* SnPtS$_2$Te$_2$ (Pm, monoclinic): r²SCAN+D3(BJ) enthalpy of formation -0.36 eV per atom
* W$_3$MoN$_4$ (Pmn2$_1$, orthorhombic): DFT (PBEsol) enthalpy of formation -0.35 eV per atom
* Ti$_5$NbTa$_2$C$_6$ (Amm2, orthorhombic): DFT (PBEsol) enthalpy of formation -0.80 eV per atom
* Co$_8$Al$_3$Si$_5$ (P1, triclinic): DFT (r2SCAN) enthalpy of formation -0.50 eV per atom
* La$_4$Si$_3$ (I$\bar{4}$3d, cubic): DFT (PBEsol) enthalpy of formation -0.65 eV per atom
* NbCoTe2 (P3m1), sheet, 1 layer: PET-OMat-S+D3(BJ) (machine-learned potential) enthalpy of formation -0.26 eV per atom
* Pb$_4$CdTe$_5$ (C2/m, monoclinic): DFT (r2SCAN) enthalpy of formation -0.48 eV per atom
* Ba$_3$GeO (I4/mcm, tetragonal): DFT-LDA (remark: doubtful: it includes the strain energy of another functional's geometry) enthalpy of formation -1.44 eV per atom
* ScCuOS (P4/nmm, tetragonal): DFT (PBEsol) enthalpy of formation -1.96 eV per atom
* HfGe2 (P6222): hybrid DFT (HSE06) (remark: doubtful: it includes the strain energy of another functional's geometry) enthalpy of formation -0.46 eV per atom
* TaMo$_4$S$_{10}$ (Cm, monoclinic), two-dimensional structure, 1 layer: SG4 (remark: doubtful: it includes the strain energy of another functional's geometry) enthalpy of formation -0.96 eV per atom
* WMo$_3$Se$_4$Te$_4$ (Cm, monoclinic): DFT-LDA (remark: doubtful: it includes the strain energy of another functional's geometry) enthalpy of formation -0.44 eV per atom
* Mg$_6$GeO$_8$ (Fm$\bar{3}$m, cubic): DFT (PBEsol) enthalpy of formation -2.65 eV per atom
* CsNa$_2$TaS$_4$ (I$\bar{4}$2m, tetragonal): PET-MAD-S 1.6+D3(BJ) (machine-learned potential) enthalpy of formation -1.47 eV per atom
* TiPdGe (P$\bar{6}$2m, hexagonal): mBEEF enthalpy of formation -0.81 eV per atom
* Pt3TeS2Se3 (Cm), sheet, 1 layer: BEEF-vdW (remark: doubtful: it includes the strain energy of another functional's geometry) enthalpy of formation -0.27 eV per atom
* Sn$_2$Si$_3$Ge$_2$C (Pm, monoclinic): DFT (PBEsol) enthalpy of formation 0.31 eV per atom
* CaY$_2$Se$_4$ (Imma, orthorhombic): MS1 (remark: doubtful: it includes the strain energy of another functional's geometry) enthalpy of formation -2.06 eV per atom
* Co$_6$NiAgCu$_4$ (Cm, monoclinic): DFT (PBEsol) enthalpy of formation 0.19 eV per atom
* Ti$_2$InS (R$\bar{3}$m, rhombohedral): MACE-MPA-0 (machine-learned potential) enthalpy of formation -0.78 eV per atom
* Sn$_3$Sb$_6$Te$_7$Se$_5$ (P1, triclinic): rev-vdW-DF2 enthalpy of formation -0.23 eV per atom
* PtAuAg$_2$ (R$\bar{3}$m, rhombohedral): TM (remark: doubtful: it includes the strain energy of another functional's geometry) enthalpy of formation -0.04 eV per atom
* Ca$_3$Ir$_2$B (C2/c, monoclinic): hybrid DFT (HSE06) (remark: doubtful: it includes the strain energy of another functional's geometry) enthalpy of formation -0.44 eV per atom
* SrZnO$_2$ (P3$_1$21, trigonal): MACE-MPA-0+D3(BJ) (machine-learned potential) enthalpy of formation -2.26 eV per atom
* SrAu2Sn2 (P21/m): DFT (PBEsol) enthalpy of formation -0.59 eV per atom
* Ru$_4$IrCo$_9$ (P3m1, trigonal): optPBE-vdW (remark: doubtful: it includes the strain energy of another functional's geometry) enthalpy of formation 0.12 eV per atom
* CuSnBiSe3 (P21/m): DFT (PBEsol) enthalpy of formation -0.30 eV per atom
* WNiAl (Cmmm, orthorhombic): r²SCAN+rVV10 enthalpy of formation -0.13 eV per atom
* K$_2$InGaTe$_4$ (I$\bar{4}$, tetragonal): DFT (PBEsol) enthalpy of formation -0.62 eV per atom
* MoPt$_2$Si$_2$Ge (Pmc2$_1$, orthorhombic): SevenNet-0 (machine-learned potential) enthalpy of formation -0.57 eV per atom
* Hf$_3$Zr$_2$V$_3$N$_8$ (R3m, rhombohedral): PET-OMat-S (machine-learned potential) enthalpy of formation -1.49 eV per atom
* Pd4BiP (Cm): r²SCAN+SOC (remark: doubtful: it includes the strain energy of another functional's geometry) enthalpy of formation -0.30 eV per atom